{"formula": "amorphous SrTiO3", "case": "reaction Ti-O + HF → Ti-F + H-O of one molecule with one Ti-O bond, at one 1.78 Å bond picked as typical, with the attacked Ti bonded to 4 O, and the leaving O to 1 Ti and 3 Sr at angles of 99°, 108° and 133° to the bond, before the molecule comes", "xc": "r²SCAN+rVV10", "remark": "a learned potential made the glass", "QTAIM charge of the attacked Ti center [e]": 2.15, "q_Bader(leaving O) [e]": -1.27}